Computed values

Compound, Case, Theory, Remark, 298 K reaction enthalpy [eV]
reaction Ru(EtCp)(dmpd)(g) + CH3OH(g) → Ru(s) + Hdmpd(g) + EtCpH(g) + HCHO(g), "EtCpH: 1-ethylcyclopentadiene, Hdmpd: 2,4-dimethyl-1,3-pentadiene, dmpd: 2,4-dimethylpentadienyl", ωB97M(2) with measured sublimation enthalpies, the same calculation in ωB97M-V missed its lab check, 1.11